Q: What does r2SCAN give for FrRu2P2 (space group P4/nmm)?
A: The shear modulus is 23 GPa and the Young's modulus is 60 GPa.